Calculated properties

1. ULMOF-2 (C14H8Li2O4): r2SCAN+rVV10 elastic constant (C11) 194 GPa, elastic constant (C12) 39.1 GPa, elastic constant (C13) 30.9 GPa, elastic constant (C22) 34.8 GPa, elastic constant (C23) 21.5 GPa, elastic constant (C33) 21.0 GPa
2. NH4TcO4 [I41/a]: r2SCAN+rVV10 elastic constant (C11) 45.1 GPa, elastic constant (C12) 29.7 GPa, elastic constant (C13) 19.1 GPa, elastic constant (C33) 33.0 GPa, elastic constant (C44) 10.5 GPa, elastic constant (C66) 18.5 GPa
3. InBa2O3F [P4/nmm]: r²SCAN elastic constant (C11) 147 GPa, elastic constant (C12) 75.0 GPa, elastic constant (C13) 61.7 GPa, elastic constant (C33) 129 GPa, elastic constant (C44) 32.6 GPa, elastic constant (C66) 53.9 GPa
4. Al2Nb3TiC2 [P3m1]: r²SCAN elastic constant (C11) 330 GPa, elastic constant (C12) 100 GPa, elastic constant (C13) 105 GPa, elastic constant (C33) 308 GPa, elastic constant (C44) 139 GPa, elastic constant (C14) 4.5 GPa
5. Mn3AuN [Pm-3m]: r²SCAN elastic constant (C11) 277 GPa, elastic constant (C12) 89.9 GPa, elastic constant (C44) 90.1 GPa
6. C2H9FeNO7P2 [P-1]: r2SCAN+U+rVV10 elastic constant (C44) 12.6 GPa, elastic constant (C55) 16.3 GPa, elastic constant (C66) 27.0 GPa, elastic constant (C14) -5.0 GPa, elastic constant (C15) -9.0 GPa, elastic constant (C16) -6.6 GPa
7. SrMn2(P2O7)2 [P-1]: r2SCAN+U elastic constant (C44) 40.1 GPa, elastic constant (C55) 55.6 GPa, elastic constant (C66) 30.7 GPa, elastic constant (C14) -5.8 GPa, elastic constant (C15) -22.4 GPa, elastic constant (C16) 6.5 GPa
8. GaY5Te5 [C2/m]: r2SCAN+rVV10 elastic constant (C44) 22.4 GPa, elastic constant (C55) 40.2 GPa, elastic constant (C66) 23.4 GPa, elastic constant (C15) -14.3 GPa, elastic constant (C25) 0.3 GPa, elastic constant (C35) 12.2 GPa
9. La2ZnN2 [I4/mmm]: r²SCAN elastic constant (C11) 177 GPa, elastic constant (C12) 81.2 GPa, elastic constant (C13) 65.3 GPa, elastic constant (C33) 177 GPa, elastic constant (C44) 67.9 GPa, elastic constant (C66) 77.8 GPa
10. Ru2Ca2O7 [Ima2]: r²SCAN elastic constant (C44) 78.1 GPa, elastic constant (C55) 102 GPa, elastic constant (C66) 95.1 GPa
11. IrNiZn2O6 [P2_1/c]: r2SCAN+U elastic constant (C11) 277 GPa, elastic constant (C12) 129 GPa, elastic constant (C13) 122 GPa, elastic constant (C22) 326 GPa, elastic constant (C23) 134 GPa, elastic constant (C33) 253 GPa
12. MnV2Ge [Ama2]: r²SCAN elastic constant (C44) 129 GPa, elastic constant (C55) 94.1 GPa, elastic constant (C66) 79.5 GPa
13. Cu2InTe3 [Cc]: r2SCAN+rVV10 elastic constant (C11) 85.2 GPa, elastic constant (C12) 43.8 GPa, elastic constant (C13) 40.4 GPa, elastic constant (C22) 83.4 GPa, elastic constant (C23) 40.6 GPa, elastic constant (C33) 86.3 GPa
14. Zn2Ni3Si [Cmmm]: r²SCAN elastic constant (C44) 111 GPa, elastic constant (C55) 116 GPa, elastic constant (C66) 22.0 GPa
15. KRbCO3 [C2/c]: r²SCAN (remark: elastically unstable) elastic constant (C11) 83.3 GPa, elastic constant (C12) 29.5 GPa, elastic constant (C13) 22.0 GPa, elastic constant (C22) 82.9 GPa, elastic constant (C23) 20.5 GPa, elastic constant (C33) 41.3 GPa
16. Rh5Ni2 [I4/mmm]: r²SCAN elastic constant (C11) 462 GPa, elastic constant (C12) 123 GPa, elastic constant (C13) 187 GPa, elastic constant (C33) 343 GPa, elastic constant (C44) 175 GPa, elastic constant (C66) 112 GPa
17. Ca2PdO4 [Pbam]: r²SCAN elastic constant (C11) 195 GPa, elastic constant (C12) 101 GPa, elastic constant (C13) 53.1 GPa, elastic constant (C22) 186 GPa, elastic constant (C23) 85.5 GPa, elastic constant (C33) 277 GPa
18. anti-ReO3-type Na3N: r2SCAN+rVV10 elastic constant (C11) 61.4 GPa, elastic constant (C12) 5.4 GPa, elastic constant (C44) 7.1 GPa
19. ZnRu2W [Fm-3m]: r²SCAN elastic constant (C11) 425 GPa, elastic constant (C12) 210 GPa, elastic constant (C44) 144 GPa
20. ZnNi2B [C2/m]: r²SCAN elastic constant (C44) 81.7 GPa, elastic constant (C55) 73.6 GPa, elastic constant (C66) 123 GPa, elastic constant (C15) 14.2 GPa, elastic constant (C25) 7.6 GPa, elastic constant (C35) -7.4 GPa
21. Pt2RhMg [Cmmm]: r²SCAN elastic constant (C11) 348 GPa, elastic constant (C12) 181 GPa, elastic constant (C13) 102 GPa, elastic constant (C22) 293 GPa, elastic constant (C23) 151 GPa, elastic constant (C33) 373 GPa
22. InLiP2O7 [P2_1]: r²SCAN elastic constant (C46) -9.3 GPa
23. Pt2PdTi2 [P4/mbm]: r²SCAN elastic constant (C11) 224 GPa, elastic constant (C12) 210 GPa, elastic constant (C13) 161 GPa, elastic constant (C33) 232 GPa, elastic constant (C44) 75.4 GPa, elastic constant (C66) 81.8 GPa
24. PtCa2Si3 [Fmmm]: r²SCAN elastic constant (C11) 212 GPa, elastic constant (C12) 31.0 GPa, elastic constant (C13) 75.2 GPa, elastic constant (C22) 99.1 GPa, elastic constant (C23) 31.9 GPa, elastic constant (C33) 212 GPa